Crystal & Space group & Case & Theory & Specific surface energy [J/m²] \\
\hline
Ru2 Sc1 V1 & P4/mmm & (110)-oriented surface & r2SCAN & 2.37 \\
Ca1 Ga2 Ni2 Y1 & P4mm & (001)-oriented surface, no spin & PBEsol & 0.63 \\
Al2 Hf1 & Cmmm & (511)-oriented surface & r2SCAN & 1.86 \\
Ge6 O27 Pr10 & P1 & (10$\bar{1}$)-oriented surface & r2SCAN & 1.25 \\